Computed values

* CaGa2Ru(11-20) slab in R-3m, No. 166, 10.5 Å film: DFT-PBEsol surface energy 1.40 J/m²
* S2SeSn3Te in P-1, No. 2: DFT-PBEsol energy of formation -0.35 eV per atom
* PtRu2Ta in P4/mmm, No. 123, neutral vacancy on the platinum sublattice (VPt), 32-atom cell, from the pure elements: DFT (r2SCAN) defect formation energy 4.08 eV
* Ba3Fe2InO9 in P-3m1, No. 164: PBEsol+DMFT largest lasting moment of a d shell in the paramagnet 3.427 μB, largest instantaneous moment of a d shell 3.632 μB
* GaMgNiRu(110) slab in F-43m, No. 216, 8.4 Å film: MACE-MPA-0 (machine-learned potential) surface energy 1.40 J/m²
* ordered Cd0.8Hg0.2O in I4/m, No. 87: DFT (r2SCAN) energy of formation -1.06 eV per atom
* SeSnTeZn in Cm, No. 8, neutral vacancy on the selenium sublattice (VSe), 36-atom cell: r2SCAN+SOC theoretical widest gap near the Fermi level 0.386 eV, theoretical gap between filled and empty levels 0.386 eV
* AsLa2O2PPd2 in P4mm, No. 99, silicon substitutional on arsenic (SiAs), 1 in 4: hybrid DFT (HSE06) density of states within about 0.4 eV of the Fermi level 0.277 states/eV per atom
* AsGa3P2 in P3m1, No. 156, germanium substitutional on gallium (GeGa) (site 4 of 6), 1 in 18: TASK theoretical widest gap near the Fermi level 1.168 eV, theoretical gap between filled and empty levels 0.000 eV
* AgAuBaMg in R3m, No. 160: optB86b-vdW theoretical band gap 0.00 eV
* SrGe2O5 in C2/c, Rb substituting for Sr, 1 in 4: evGW0@r2SCAN theoretical widest gap near the Fermi level 2.434 eV, theoretical gap between filled and empty levels 2.257 eV
* AsFrK2 in Fm-3m, No. 225, barium substitutional on potassium (BaK), 1 in 16: PET-MAD-S 1.6 (machine-learned potential) substitution energy -0.54 eV
* F7In2K in Cmmm, No. 65: PET-MAD-S 1.6 (machine-learned potential) elastic Debye temperature 355.8 K
* TiSi2C3 in P3m1, (11-20) surface, 9.4 Å film: hybrid DFT (HSE06) ionization potential 5.11 eV
* Co12P7Y2 in P-6, No. 174, selenium substitutional on phosphorus (SeP) (site 1 of 3), 1 in 14: r2SCAN+rVV10 (remark: doubtful: it includes the strain energy of another functional's geometry) substitution energy 1.67 eV
* Al5Ga2N7 in R3m, No. 160: DFT-PBEsol energy of formation -1.24 eV per atom
* FeCoAl2 in P4/mmm: PBEsol+DMFT largest lasting moment of a d shell in the paramagnet 0.516 μB, largest instantaneous moment of a d shell 1.698 μB
* CsKLu2OP2 in I4mm, No. 107: MACE-MPA-0 (machine-learned potential) volume 26.5 Å³ per atom
* monoclinic niobium(IV) telluride, magnesium substitutional on niobium (MgNb) (site 2 of 2), 1 in 9: DFT (r2SCAN) lattice constant a 15.02 Å, lattice constant b 3.747 Å, lattice constant c 9.542 Å, mean distance from the doped site to its 6 nearest neighbours 2.869 Å, change in volume per atom 1.346 %
* FeMn2S4 in Cm: HSE12 largest spin moment on one atom 4.119 μB
* In5GaTeSe5 in Cm, sheet, 2 layers: SCAN (remark: doubtful) electron affinity 4.39 eV
* Al2CuGaIr2Ti3(010) slab in Amm2, No. 38, 18.6 Å film: DFT-PBEsol density of states within about 0.2 eV of the Fermi level 0.611 states/eV per atom
* chalcopyrite CGSe, titanium substitutional on copper (TiCu), 1 in 8: r2SCAN+rVV10 (remark: doubtful: the moment doesn't fit the electron count, so bands are partly filled on this k-mesh) net spin moment of the cell 2.333 μB, largest spin moment on one atom 1.497 μB
* Sr2LaTaO6 in P21/c, neutral Sr vacancy, 40-atom cell: hybrid DFT (HSE06) (remark: doubtful: two programs disagree under PBEsol) theoretical widest gap near the Fermi level 2.892 eV, largest spin moment on one atom 0.682 μB